Simulation summary

crystal  space group  functional  total magnetic moment per atom [μB/atom]
tetragonal Y₄IrIn₃  P4/mmm, tetragonal  r2SCAN meta-GGA  0.02